orthorhombic ordered Zr₀.₇₅Hf₀.₂₅O₂ [Amm2, orthorhombic] by PBEsol -> volume 11.0 Å³/atom